Simulation summary

Within r2SCAN+rVV10, a freestanding Hf<sub>0.5</sub>Zr<sub>0.5</sub>O<sub>2</sub> membrane with (112) faces and 8 cation layers, derived from the tetragonal P42/nmc polymorph (Miller indices referred to a 3.6 × 3.6 × 5.2 Å cell, alternating Hf and Zr planes, under +3% biaxial strain, clean surfaces) (remark: not checked against measurements; it may have no barrier to the lower form; only metastable) is found to have an effective coordination number in cation layer 1 from the surface, averaged over both faces of 4.75, an effective coordination number in cation layer 2 from the surface, averaged over both faces of 5.7, an effective coordination number in cation layer 3 from the surface, averaged over both faces of 6.8 and an effective coordination number in cation layer 4 from the surface, averaged over both faces of 6.4.
an M-phase (P21/c) HfO<sub>2</sub> (001) film with 6 layers of metal ions and vacuum on both sides (surface peroxide formed by adding 1 O to each face of the 26 Å² cell) was studied in r2SCAN+rVV10 (remark: not checked against measurements), where its effective coordination number in cation layer 1 from the surface, averaged over both faces equals 5.9, its effective coordination number in cation layer 2 from the surface, averaged over both faces equals 6.7 and its effective coordination number in cation layer 3 from the surface, averaged over both faces equals 6.7.
a freestanding ZrO<sub>2</sub> membrane with (100) faces and 8 cation layers, derived from the tetragonal P42/nmc polymorph (indexed in a 3.6 × 3.6 × 5.2 Å basis, double-sided H<sub>2</sub>O adsorption, 3 per side per 37 Å² cell) was studied in r2SCAN+rVV10 (remark: not checked against measurements), where its effective coordination number in cation layer 1 from the surface, averaged over both faces equals 6.25, its effective coordination number in cation layer 2 from the surface, averaged over both faces equals 7.0, its effective coordination number in cation layer 3 from the surface, averaged over both faces equals 6.6 and its effective coordination number in cation layer 4 from the surface, averaged over both faces equals 6.7.
a free-standing α-Ga<sub>2</sub>O<sub>3</sub>(01-12) slab (corundum, R-3c) with 10 cation layers (indices defined for lattice constants 5.0, 5.0, 13.4 Å, nothing adsorbed) was studied in r2SCAN+rVV10 (remark: not checked against measurements), where its effective coordination number in cation layer 1 from the surface, averaged over both faces equals 4.7, its effective coordination number in cation layer 2 from the surface, averaged over both faces equals 5.7, its effective coordination number in cation layer 3 from the surface, averaged over both faces equals 5.7, its effective coordination number in cation layer 4 from the surface, averaged over both faces equals 5.7 and its effective coordination number in cation layer 5 from the surface, averaged over both faces equals 5.8.
Within r2SCAN+rVV10, a free-standing α-Al<sub>2</sub>O<sub>3</sub>(11-20) slab (corundum, R-3c) with 6 cation layers (indexed in a 4.8 × 4.8 × 13.0 Å basis, double-sided H<sub>2</sub>O adsorption, 5 per side per 36 Å² cell) (remark: not checked against measurements) is found to have an effective coordination number in cation layer 1 from the surface, averaged over both faces of 5.8, an effective coordination number in cation layer 2 from the surface, averaged over both faces of 5.8 and an effective coordination number in cation layer 3 from the surface, averaged over both faces of 5.8.
Within r2SCAN+rVV10, a freestanding (110)-oriented rutile TiO<sub>2</sub> (P42/mnm) film 4 cation layers thick (clean slab with optimized in-plane lattice vectors, areas as cleaved) (remark: not checked against measurements) is found to have an effective coordination number in cation layer 1 from the surface, averaged over both faces of 5.0 and an effective coordination number in cation layer 2 from the surface, averaged over both faces of 5.5.
Within r2SCAN+rVV10, a freestanding (0001)-oriented film of wurtzite GaN (P63mc, 6 cation layers thick) (2×2 supercell, 3 OH⁻ adsorbed on the positive surface and as many H⁺ on the negative surface per 35 Å² cell) (remark: not checked against measurements) is found to have a cation layer 1 effective coordination number (layers numbered from the +P face) of 3.9, a cation layer 2 effective coordination number (layers numbered from the +P face) of 4.0, a cation layer 3 effective coordination number (layers numbered from the +P face) of 4.0, a cation layer 4 effective coordination number (layers numbered from the +P face) of 4.0, a cation layer 5 effective coordination number (layers numbered from the +P face) of 4.0 and a cation layer 6 effective coordination number (layers numbered from the +P face) of 4.0.